First-principles data

Calculations on the reaction cyclo[C(CH2CH3)(Si)CHCHCHCH]* → (EtCp)* + Si* on Si-terminated CoSi2(111) with optB88-vdW//rev-vdW-DF2 (remark: the same calculation in rev-vdW-DF2 missed its lab check) yield a forward activation barrier from the adsorbed reactant of 0.74 eV. Calculations on on Ru(101̄1), the step Ru(cyclo-CCHCHCHCH)(a) → Ru(a) + cyclo-CCHCHCHCH(a) with optB88-vdW//rev-vdW-DF2 (remark: the same calculation in rev-vdW-DF2 missed its lab check) yield a forward activation barrier from the adsorbed reactant of 0.66 eV. With rev-vdW-DF2, we obtain for the bond scission of adsorbed CCHCHCHCHC that gives CHCHCHC* and CHC* on Si-terminated C54-type TiSi₂(111) (remark: this method missed its lab check; the barrier may be far too high, as the path may not begin at the reactant's lowest pose) a forward activation barrier from the adsorbed reactant of 1.10 eV. Calculations on the decomposition of chemisorbed or physisorbed AlHI to surface-bound AlI and H on Al/Co-terminated CoAl(110) with optB88-vdW//rev-vdW-DF2 (remark: the same calculation in rev-vdW-DF2 missed its lab check) yield a forward activation barrier from the adsorbed reactant of 0.02 eV. With rev-vdW-DF2, we obtain for the elementary step Ir(CH₂CHCH)(CO)₃* + * → Ir(CO)₃* + CH₂CHCH* on Ir(211) (remark: this method missed its lab check; the barrier may be far too high, as the path may not begin at the reactant's lowest pose; only an estimate, as no saddle converged) a forward activation barrier from the adsorbed reactant of 0.65 eV. Calculations on MoF_ads → Mo_ads + F_ads on tetragonal-phase MoSi₂(112), Si-terminated with RPBE//rev-vdW-DF2 yield a forward activation barrier from the adsorbed reactant of 0.72 eV. With optB88-vdW//rev-vdW-DF2, we obtain for scission of surface-bound CH₃N(C)CH into surface-bound CH₃NCH and a carbon adatom on Rh(111) (remark: the same calculation in rev-vdW-DF2 missed its lab check) a forward activation barrier from the adsorbed reactant of 0.81 eV. With r²SCAN+rVV10//rev-vdW-DF2, we obtain for the reaction Ti(C6H6)2* → Ti(cyclo[CCHCHCHCHCH])(C6H6)* + H* on Si-terminated TiSi(210) (axes b < c < a) (remark: the same calculation in rev-vdW-DF2 missed its lab check) a forward activation barrier from the adsorbed reactant of 0.38 eV and an E_TS − E(gas-phase reactant) of -0.72 eV. Calculations on the elementary step Ti(NH₃)F₄* → TiF₄* + NH₃* on TiN(100) with mixed N/Ti termination with RPBE//rev-vdW-DF2 yield a forward activation barrier from the adsorbed reactant of 1.14 eV. Calculations on the reaction NbCp(CO)4* → NbCp(CO)3* + CO* on Si-terminated NbSi2(10-12) with RPBE//rev-vdW-DF2 (remark: the reactant is unbound in this method, so this means little) yield a forward activation barrier from the adsorbed reactant of 0.34 eV. Calculations on TaNF₃* + HF* formation from Ta(HF)NF₃* on the (101̄1) plane of ε-TaN with a terminating N layer with r²SCAN+rVV10//rev-vdW-DF2 (remark: the same calculation in rev-vdW-DF2 missed its lab check; freeing the products takes more than this barrier; only an estimate, as no saddle converged; a reactant or product has no intact minimum; further bonds break past the saddle) yield a forward activation barrier from the adsorbed reactant of 0.03 eV. Calculations on *CH₃CHCH₂ → *CH₂CHCH₂ + *H over Mo(321) with RPBE//rev-vdW-DF2 yield a forward activation barrier from the adsorbed reactant of 0.35 eV and an E_TS − E(gas-phase reactant) of -0.51 eV.